Calculated properties

When Ru(PhEt)(chd) adsorbed on Ru(0001) precovered with 7.5 NH per nm² (1.59 nm² cell, PhEt: ethylbenzene, chd: 1,3-cyclohexadiene) is calculated with r2SCAN+rVV10//rev-vdW-DF2 (remark: the same calculation in rev-vdW-DF2 missed its lab check on clean surfaces; it binds differently on the clean surface), the change in adsorption energy from the clean surface (positive if weaker) is 1.18 eV.

We ran rev-vdW-DF2 on further O atom added to Mo(110) with an existing O coverage of 9.1 atoms nm⁻² (surface cell area 1.75 nm²) (remark: this method missed its lab check on clean surfaces; the clean surface's cell may differ in width) and found that its change in adsorption energy from the clean surface (positive if weaker) is 0.51 eV.